Q: What does GGA-PBEsol give for TiAlCu3 in R3m?
A: The DOS within ~0.4 eV of EF is 0.700 states/eV per atom, the DOS spin polarization near EF is 7.12 % and the maximum local spin moment is 0.141 Bohr magnetons.